First-principles data

rev-vdW-DF2 run on OH-terminated α-cristobalite SiO2(101) with 4.9 single Si-OH groups per nm², band of the Hf-O stretch of OH bonded to Hf and Ta (mixed with the Ta-O stretch of OH bonded to Hf and Ta; one mode per cell) at the reacting site after the step Ta-O-H* + HfCl4 → Ta-O-HfCl3* + HCl (earlier: TaCl5 binds at O-H and loses Cl as HCl, then H2O replaces the grafted group's Cl with OH, releasing HCl (four times)), 1.6 nm² cell (remark: the product may have lower forms) finished: average length of the stretching bonds = 2.156 Å